DFT results

We ran DFT-r2SCAN on a La4O4SeS2(013) slab (No. 38) and found that its surface energy per unit area is 0.75 J m⁻². When a MoTc2B(131) slab (No. 63) is calculated with DFT-r2SCAN, the surface energy per unit area is 3.33 J m⁻². When a Ca3Ir4Ge4(100) slab (No. 217) is calculated with DFT-r2SCAN, the surface energy per unit area is 1.38 J m⁻². We ran DFT-r2SCAN on a Na8Tl7Ni8InF48(0001) slab (No. 149) and found that its surface energy per unit area is 0.30 J m⁻². When a zinc-blende InN(331) slab is calculated with DFT-r2SCAN, the surface energy per unit area is 1.83 J m⁻². We ran DFT-r2SCAN on a Pd5Se4(10-3) slab (No. 14) and found that its surface energy per unit area is 0.58 J m⁻². When a LaPO4(031) slab (No. 14) is calculated with DFT-r2SCAN, the surface energy per unit area is 0.73 J m⁻². When the (110) surface of SrGa2B2O7 (Cmcm) is calculated with r2SCAN+rVV10, the surface energy per unit area is 1.16 J m⁻². We ran DFT-r2SCAN on a Sr2CaWO6(001) slab (No. 14) and found that its surface energy per unit area is 1.11 J m⁻². We ran r2SCAN+rVV10 on a Cu2ZnSiTe2S2(101) slab (No. 42) and found that its surface energy per unit area is 0.54 J m⁻². We ran DFT-r2SCAN on the (101) surface of Pd2Pt3 (I4/mmm) and found that its surface energy per unit area is 1.87 J m⁻². We ran r2SCAN+rVV10 on a BaCeO3(210) slab (No. 221) and found that its surface energy per unit area is 1.06 J m⁻². We ran DFT-r2SCAN on the (10-3) surface of MnFe4Ga (P-1) and found that its surface energy per unit area is 2.01 J m⁻². We ran DFT-r2SCAN on an In3AsS2(211) slab (No. 51) and found that its surface energy per unit area is 0.48 J m⁻². When a Ti2Sn(0001) slab (No. 194) is calculated with DFT-r2SCAN, the surface energy per unit area is 1.63 J m⁻². When a Sr4Ca11VO16(001) slab (No. 139) is calculated with DFT-r2SCAN, the surface energy per unit area is 0.66 J m⁻².